Simulation summary

bare Co(0001), surface Co atom (bonded to 9 Co, and to N and Si of the adsorbate; 0.2 Å above the adsorbate-free surface's top heavy atom; one of 2 alike) beside reacted SiH(NMe2)3 (split into C6H18N3Si (on Co) and H (on Co)), coverage 1.19 per nm² by r2SCAN+rVV10 (remark: other products may be lower) -> shortest Co-Co bond distance 2.44 Å, d_max(Co–Co) 2.57 Å, distance from surface Co to the bonded N atom of the adsorbate 2.15 Å, distance from surface Co to the bonded Si atom of the adsorbate 2.51 Å
Si–N bond scission by NH₄⁺/HF₂⁻ in water for the SiF₃-NHSiH₃ cluster model of silicon nitride, explicit solvation by 3 extra waters, 1 molar etchant in preassociated form, associative channel by ωB97M-V/C-PCM//B3LYP-D4 (remark: this method missed its lab check; rough, as its top isn't a saddle; ωB97M-V's Si-N barriers are far below those from measured etch rates) -> activation free energy at 25 °C (largest rise from the reactants or any earlier minimum) 34.4 kJ/mol, log10 of the Eyring rate constant per bond (s⁻¹) at 25 °C and 1 M preassociated etchant 6.8